DFT results

## Ge(GeH3)(OH)2-GeH3 + HOCl reaction in water (Ge–Ge bond oxidation, Ge cluster model), 3 additional explicit water molecules, 1 M etchant, stepwise oxidation
LC-ωPBE-D3(BJ)/SMD//B3LYP-D4 results
remark: this method missed its lab check; B3LYP-D4 and ωB97M-V disagree, so the saddle may be misplaced; ωB97M-V's barriers for Ge and SiGe are far above those from measured etch rates
ΔG‡ at 25 °C (maximum rise in G from the reactants or any prior minimum): 131.1 kJ mol⁻¹
log10 of the Eyring rate constant per bond (s⁻¹) at 25 °C and 1 M etchant: -10.2

## Si–Br bond rupture by F⁻(aq) in the post-halogen-etch silicon model cluster Si(SiH3)3–Br, with 3 extra explicit water molecules and 1 M etchant, via an associative route
DLPNO-CCSD(T)/CBS//B3LYP-D4 plus ωB97M-V/SMD solvation results
remark: this method missed its lab check; rough, as its top isn't a saddle
ΔG‡ at 25 °C (maximum rise in G from the reactants or any prior minimum): 60.4 kJ mol⁻¹
log10 of the Eyring rate constant per bond (s⁻¹) at 25 °C and 1 M etchant: 2.2

## aqueous cleavage of the Si-N bond of Si(NHSiH3)2(OH)-NHSiH3 (a cluster model of silicon nitride) by NH2OH (by its O), with 3 extra explicit water molecules and 1 M etchant, via an associative route
r2SCAN-D4/SMD//B3LYP-D4 results
remark: this method missed its lab check; ωB97M-V's Si-N barriers are far below those from measured etch rates
ΔG‡ at 25 °C (maximum rise in G from the reactants or any prior minimum): 52.2 kJ mol⁻¹
log10 of the Eyring rate constant per bond (s⁻¹) at 25 °C and 1 M etchant: 3.7

## the aqueous cleavage of the Si-N bond of Si(NHSiH3)3-NH2 (a cluster model of silicon nitride) by water, 3 further explicit waters, in pure water, associative path
ωB97M-V/SMD//B3LYP-D4 results
remark: this method missed its lab check; ωB97M-V's Si-N barriers are far below those from measured etch rates
ΔG‡ at 25 °C (maximum rise in G from the reactants or any prior minimum): 89.0 kJ mol⁻¹
log₁₀(k_TST/s⁻¹) per bond (pure H₂O, 25 °C): -2.8

## aqueous-phase reaction of F⁻ with Ge(SiH3)(OH)2-H (SiGe cluster model) that breaks the Ge-H bond, microsolvated by 3 extra waters, 1 mol/L etchant, associative route, not the most favorable path found
r2SCAN-D4/SMD//B3LYP-D4 results
remark: this method missed its lab check; ωB97M-V's barriers for Ge and SiGe are far above those from measured etch rates
ΔG‡ at 25 °C (maximum rise in G from the reactants or any prior minimum): 114.0 kJ mol⁻¹

## aqueous-phase oxidation by peroxyacetic acid of the Si-Si bond in silicon modeled as a Si(SiH3)3-SiH3 cluster, extra explicit H2O: 3, etchant: 1 mol/L, mechanism: one-step oxidation
r2SCAN-D4/SMD//B3LYP-D4 results
remark: this method missed its lab check
ΔG‡ at 25 °C (maximum rise in G from the reactants or any prior minimum): 69.3 kJ mol⁻¹
log10 of the Eyring rate constant per bond (s⁻¹) at 25 °C and 1 M etchant: 0.7

## aqueous cleavage of the Si-B bond of Si(OH)3-BH3⁻ (a cluster model of boron-doped silicon) by water, direct reaction in pure water with no adduct, 3 more waters included explicitly, alternative to the lowest route found
PBE0-D3(BJ)/SMD//B3LYP-D4 results
remark: this method missed its lab check
ΔG‡ at 25 °C (maximum rise in G from the reactants or any prior minimum): 128.8 kJ mol⁻¹

## aqueous cleavage of the Si-O bond of Si(CH2NH2)(OH)2-OSiH3 (a cluster model of a low-k film or a silane's monolayer) by HF2⁻, with 3 extra explicit water molecules and 1 M etchant, via an associative route
ωB97M-V/C-PCM//B3LYP-D4 results
remark: this method missed its lab check
ΔG‡ at 25 °C (maximum rise in G from the reactants or any prior minimum): 43.3 kJ mol⁻¹
log10 of the Eyring rate constant per bond (s⁻¹) at 25 °C and 1 M etchant: 5.2

## EDA-assisted Si–Si hydrolysis step in aqueous silicon etching (cluster model SiH(SiH3)2-SiH3), with 3 extra explicit water molecules and 1 M etchant, via an associative route
LC-ωPBE-D3(BJ)/SMD//B3LYP-D4 results
remark: this method missed its lab check
ΔG‡ at 25 °C (maximum rise in G from the reactants or any prior minimum): 87.6 kJ mol⁻¹
log10 of the Eyring rate constant per bond (s⁻¹) at 25 °C and 1 M etchant: -2.5

## B–O bond cleavage in B(OH)2-OB(OH)2 (a cluster model of B2O3) by F⁻ in aqueous solution, with 3 extra explicit water molecules and 1 M etchant, via an associative route
PBE0-D3(BJ)/SMD//B3LYP-D4 results
remark: this method missed its lab check
ΔG‡ at 25 °C (maximum rise in G from the reactants or any prior minimum): 69.2 kJ mol⁻¹
log10 of the Eyring rate constant per bond (s⁻¹) at 25 °C and 1 M etchant: 0.7

## aqueous cleavage of the B-N bond of B(OH)2-NHBH2 (a cluster model of boron nitride) by H3PO4, with 3 extra explicit water molecules and 1 M etchant, via an associative route
LC-ωPBE-D3(BJ)/SMD//B3LYP-D4 results
remark: this method missed its lab check
ΔG‡ at 25 °C (maximum rise in G from the reactants or any prior minimum): 80.1 kJ mol⁻¹
log10 of the Eyring rate constant per bond (s⁻¹) at 25 °C and 1 M etchant: -1.2

## aqueous cleavage of the Si-O bond of Si(CH2Cl)(OH)2-OSiH3 (a cluster model of a low-k film or a silane's monolayer) by HF2⁻, with 3 extra explicit water molecules and 1 M etchant, via an associative route
ωB97M-V/SMD//B3LYP-D4 results
remark: this method missed its lab check
ΔG‡ at 25 °C (maximum rise in G from the reactants or any prior minimum): 51.9 kJ mol⁻¹
log10 of the Eyring rate constant per bond (s⁻¹) at 25 °C and 1 M etchant: 3.7
log k_2 (Eyring, per bond, k_2 in M⁻¹ s⁻¹, 25 °C, infinite dilution): 3.7

## aqueous cleavage of the Si-O bond of Si(CH2SiH3)(OH)2-OSiH3 (a cluster model of a low-k film or a silane's monolayer) by acid hydrolysis with H3O⁺, with 3 extra explicit water molecules and 1 M etchant, via a direct route with no adduct, other than the lowest route identified
ωB97M-V/C-PCM//B3LYP-D4 results
remark: this method missed its lab check; probably too high, as the hydronium must stay beside the bond
ΔG‡ at 25 °C (maximum rise in G from the reactants or any prior minimum): 101.7 kJ mol⁻¹

## H2SO4 attack on an In(OH)2(H2O)-AsH2 cluster representing InAs with In–As bond rupture in aqueous medium, route starting with metal binding of the new group, in 1 M pre-associated etchant with 3 extra explicit solvent waters
ωB97M-V/SMD//B3LYP-D4 results
remark: this method missed its lab check; the metal has fewer neighbors than in many solids, so may react far more easily than its film; the metal may hold too few waters; ωB97M-V's barriers on metals are below measured ones
ΔG‡ at 25 °C (maximum rise in G from the reactants or any prior minimum): 94.6 kJ mol⁻¹
log10 of the per-bond transition state theory rate in s⁻¹ at 25 °C with 1 M preformed etchant complex: -3.8

## the aqueous cleavage of the Si-O bond of Si(OH)3-OSiH3 (a cluster model of SiO2) by F⁻, 4 further explicit waters, etchant at 1 mol/L, associative path
r2SCAN-D4/SMD//B3LYP-D4 results
remark: this method missed its lab check
ΔG‡ at 25 °C (maximum rise in G from the reactants or any prior minimum): 49.1 kJ mol⁻¹
log10 of the Eyring rate constant per bond (s⁻¹) at 25 °C and 1 M etchant: 4.2

## Ge–O bond-breaking reaction between the F⁻ ion and GeH3-OH under aqueous conditions, with 3 extra explicit water molecules and 1 M etchant, via an associative route
DLPNO-CCSD(T)/CBS//B3LYP-D4 plus ωB97M-V/SMD solvation results
remark: this method missed its lab check; rough, as its top isn't a saddle
ΔG‡ at 25 °C (maximum rise in G from the reactants or any prior minimum): 90.2 kJ mol⁻¹
log10 of the Eyring rate constant per bond (s⁻¹) at 25 °C and 1 M etchant: -3.0